normal spinel Mg₂TiO₄, O-site N, growth conditions most conducive to defect formation by r²SCAN with HSE06 band edges => E_form (E_F at midgap) 2.53 eV